Simulation summary

Formula, Space group, Functional, Result
Sn4Se5S3, Cm, HSE, average bond length from S to its 3 closest atoms 2.587 Å; average bond length from Se to its 3 closest atoms 2.698 Å
Mo4TeSSe6, Cm, r2SCAN+D3(BJ), average bond length from S to its 3 closest atoms 2.414 Å; average bond length from Te to its 3 closest atoms 2.699 Å